DFT results

- Ba2InNbO6 (P4/mmm): DFT-PBE (remark: doubtful: it includes the strain energy of another functional's geometry) formation energy from the elements -2.7 eV per atom
- Ge2SiC (R3m): GFN1-xTB (tight binding) volume 17 Å³/atom
- GeSe, sheet, +0.75% biaxial strain in its plane: DFT-PBE calculated E_g (direct) 0.734 eV
- α-Ti (P63/mmc), +1.5% uniaxial strain along [1-100]: GFN1-xTB (tight binding) lowest q = 0 optical phonon frequency ν_opt (minus sign if imaginary) 152.1 cm-1